Within PET-OMAD-S (machine-learned potential), intermetallic BaSr (Pm-3m) is found to have a G_VRH of 5.44 GPa, a Hill-averaged Young's modulus of 13.79 GPa, an alloy formation energy referenced to the Im-3m phases of barium and strontium of 1.354 meV per atom and a νH of 0.269.